Relaxed structures from a DFT study of one impact of a neutral 50 eV Ar atom on α-quartz SiO2(0001) with 9.7 geminal silanols per nm²; incident along the normal, aimed at a point 0.1 Å from the highest Si atom, on a line that passes 1.36 Å from O at the top and 1.42 Å from O 0.2 Å below the top

They can include metastable forms, forms that only their symmetry keeps from distorting, and reference structures, such as a clean host or a free molecule. Many lattices were held, and may come from another functional. Learned potentials proposed many of the starting structures, and made any amorphous part.

A slab after an impact (28 H, 84 O and 35 Si atoms), relaxed in r2SCAN with the first 49 atoms held:
147
Lattice="6.4392 11.153 0 -12.8784 0 0 0 0 23.3" pbc="T T F"
O -7.98 0.035 2
H 0.004 0.703 2.009
O 0.299 1.628 2
H -4.596 2.296 2.009
O -4.301 3.221 2
H -9.195 3.89 2.009
O -8.9 4.815 2
H -0.916 5.483 2.009
O -0.621 6.408 2
H -5.515 7.076 2.009
O -5.221 8.001 2
H 2.764 8.669 2.009
O 3.058 9.595 2
H -1.836 10.263 2.009
H -6.244 0.006 2.192
H -10.844 1.599 2.192
H -2.565 3.192 2.192
H -7.164 4.786 2.192
H 1.115 6.379 2.192
H -3.485 7.972 2.192
H 4.794 9.565 2.192
O -5.337 0.274 2.441
O -9.937 1.867 2.441
O -1.658 3.46 2.441
O -6.257 5.053 2.441
O 2.022 6.647 2.441
O -2.578 8.24 2.441
O -7.177 9.833 2.441
Si -8.772 0.968 3.098
Si -0.493 2.562 3.098
Si -5.092 4.155 3.098
Si 3.186 5.748 3.098
Si -1.413 7.341 3.098
Si -6.012 8.935 3.098
Si 2.267 10.528 3.098
O -3.202 0.513 3.697
O -7.801 2.107 3.697
O 0.478 3.7 3.697
O -4.122 5.293 3.697
O -8.721 6.887 3.697
O -0.442 8.48 3.697
O -5.042 10.073 3.697
O -0.869 1.538 4.291
O -5.468 3.131 4.291
O -10.068 4.724 4.291
O -1.789 6.317 4.291
O -6.388 7.911 4.291
O 1.891 9.504 4.291
O -2.709 11.097 4.291
Si -2.142 0.749 4.899
Si -6.722 2.325 4.882
Si 1.517 3.963 4.915
Si -3.036 5.491 4.917
Si -7.664 7.109 4.9
Si 0.624 8.708 4.887
Si -4.01 10.361 4.912
O -6.117 0.925 5.414
O -7.201 5.69 5.514
O 1.107 7.319 5.537
O 4.785 10.468 5.466
O -10.859 2.585 5.575
O -2.584 4.112 5.6
O -3.532 8.982 5.658
O -11.21 0.06 6.042
O -2.842 1.565 6.091
O -7.44 3.141 6.084
O 0.774 4.827 6.076
O 4.506 7.949 6.091
O -0.106 9.55 6.059
O -3.606 6.407 6.167
Si -0.098 11.068 6.596
Si -11.286 1.531 6.734
Si -7.505 4.632 6.71
Si 0.761 6.293 6.736
Si 4.453 9.456 6.675
Si -2.817 3.02 6.816
Si -3.875 7.862 6.752
O -8.049 0.29 7.015
O 2.995 9.71 7.319
O 0.154 1.793 7.358
O -4.339 3.219 7.391
O -8.973 4.852 7.37
O -0.717 6.644 7.381
O -5.349 7.887 7.391
O -6.374 4.819 7.849
O -7.277 9.65 7.809
O -5.548 0.051 7.862
O -10.148 1.58 7.908
O 1.87 6.448 7.905
O -1.727 3.161 7.962
O -2.805 8.239 8.149
Si -8.75 0.922 8.32
Si -5.101 4.079 8.524
Si 3.189 5.736 8.533
Si -6.072 8.861 8.498
Si 2.255 10.577 8.478
Si -1.381 7.327 8.674
Si -0.472 2.372 8.86
O -4.836 9.856 8.899
O -3.236 0.575 9.044
O -7.836 2.006 9.055
O -4.082 5.186 9.108
O -8.624 6.822 9.076
H -11.924 0.548 9.178
O 0.383 3.738 9.284
O -0.422 8.433 9.321
O -2.473 10.8 9.334
Si -3.358 9.481 9.411
O 0.482 1.198 9.711
O 1.872 9.608 9.716
O -5.609 3.197 9.784
O 2.746 4.865 9.817
O -1.902 6.345 9.809
O -6.488 8.089 9.836
O -1.6 2.157 10.173
Si -6.898 2.387 10.32
Si 1.487 4.026 10.416
Si -3.16 5.477 10.41
Si -7.707 7.159 10.381
Si 0.722 8.756 10.442
Si -2.466 0.819 10.492
H -11.263 1.913 10.763
H -2.22 3.443 10.825
O -3.178 8.814 10.823
O 4.928 10.716 10.859
O -6.892 5.917 11.039
O -6.262 1.114 11.084
O -10.738 2.705 11.1
O 1.507 7.505 11.087
H -3.619 7.955 11.116
H -6.668 0.233 11.236
H -8.747 3.138 11.331
O -7.786 3.348 11.301
O -2.583 4.273 11.275
H -7.324 5.055 11.261
H 1.123 6.613 11.336
H 4.534 9.925 11.274
H -5.012 6.284 11.389
O -4.04 6.461 11.394
H 3.294 7.81 11.382
H -4.481 1.191 11.456
O 0.801 5.027 11.547
O 4.264 7.973 11.457
O -0.059 9.624 11.596
O -3.537 1.059 11.68
H -0.127 4.811 11.759
H 0.388 9.656 12.457
